Simulation summary

## initially bare amorphous Al2O3, after adsorbing 14.4 HF per nm², 1.11 nm² cell
r2SCAN+rVV10 results
remark: a rebuilt layer, which a real surface needn't reach; from a provisional projection; one patch of a glass that a learned potential made; the slab may be too thin
mean ICOHP in the unmodified structure for the back bonds to O that remain intact when surface Al binds 2 added F and is lifted: -6.52 eV
average ICOHP(Al–O) after modification over the back bonds that remain intact for a lifted surface Al bound to 2 added F: -5.31 eV

## hydroxylated monoclinic HfO<sub>2</sub> (001) surface with 7.6 bridging OH/nm², after uptake of 0.9 HCl/nm², surface unit cell of 1.05 nm²
r2SCAN+rVV10 results
remark: from a provisional projection
pre-modification mean ICOHP of the back bonds to O that survive, at surface Hf that becomes bonded to 1 added Cl: -5.05 eV
mean ICOHP of the intact Hf–O back bonds after modification, for surface Hf bonded to 1 added Cl: -4.55 eV

## initially bare amorphous InGaZnO4, after adsorbing 7.7 HF per nm², 1.16 nm² cell
r2SCAN+rVV10 results
remark: a rebuilt layer, which a real surface needn't reach; from a provisional projection; one patch of a glass that a learned potential made
pre-modification mean ICOHP of the back bonds to O that survive, at surface Zn that becomes bonded to 1 added F: -1.95 eV
mean ICOHP of the intact Zn–O back bonds after modification, for surface Zn bonded to 1 added F: -1.66 eV